Ga3AsTe2Se (space group #8) by r2SCAN+rVV10 -> hole mass (along b) 0.22 m_e, hole mass (at 21° from the normal to the ab plane) 0.82 m_e, hole mass (at 5° from [10−1]) 7.6 m_e
CaPdCl6 (space group #163) by r2SCAN+rVV10 -> hole mass (in the ab plane) 10 m_e, hole mass (along c) 8.0 m_e
NaCa2SbCl8 (space group #10) by r2SCAN+rVV10 -> hole mass (at 19° from [101]) 0.84 m_e, hole mass (at 22° from [10−1]) 2.6 m_e, hole mass (along b) 4.2 m_e
Ti2ON2 (space group P1) by DFT-r2SCAN -> hole mass (at 5° from [101]) 0.75 m_e, hole mass (at 15° from [110]) 2.6 m_e, hole mass (at 15° from [011]) 8.3 m_e
SrHoIO6 (space group #163) by DFT-r2SCAN -> hole mass (in the ab plane) 4.8 m_e, hole mass (along c) 9.8 m_e
C8H8N4O2 (space group #2) by r2SCAN+rVV10 -> hole mass (at 17° from [011]) 2.0 m_e, hole mass (at 4° from [01−1]) 3.4 m_e, hole mass (at 5° from the normal to the bc plane) 50 m_e
Rb6GeBr8 (space group R-3) by r2SCAN+rVV10 -> hole mass (in the ab plane) 11 m_e, hole mass (along c) 22 m_e
Ba5Se4S (space group #71) by r2SCAN+rVV10 -> hole mass (along b) 0.64 m_e, hole mass (along c) 1.0 m_e, hole mass (along a) 1.1 m_e
C4H3NO4S4 (space group #14) by r2SCAN+rVV10 -> hole mass (at 18° from [10−1]) 1.9 m_e, hole mass (at 12° from [101]) 2.5 m_e, hole mass (along b) 31 m_e
LuV2O6 (space group P-1) by r2SCAN+U -> hole mass (at 2° from c) 7.9 m_e, hole mass (at 36° from b) 26 m_e
CsMoO(P2O7) (space group #14) by r2SCAN+U -> hole mass (along a) 2.0 m_e
NaCdPS4 (space group #82) by r2SCAN+rVV10 -> hole mass (in the ab plane) 2.0 m_e, hole mass (along c) 4.8 m_e
BaY2MgO5 (space group #71) by DFT-r2SCAN -> hole mass (along b) 0.88 m_e, hole mass (along a) 7.5 m_e, hole mass (along c) 11 m_e
KTaV2O8 (space group #62) by DFT-r2SCAN -> hole mass (along b) 8.0 m_e, hole mass (along c) 11 m_e, hole mass (along a) 16 m_e
Li2CdIrF8 (space group #65) by DFT-r2SCAN -> hole mass (along b) 4.2 m_e, hole mass (along a) 6.8 m_e
SmMg2H7 (space group #92) by DFT-r2SCAN -> hole mass (in the ab plane) 1.6 m_e, hole mass (along c) 0.61 m_e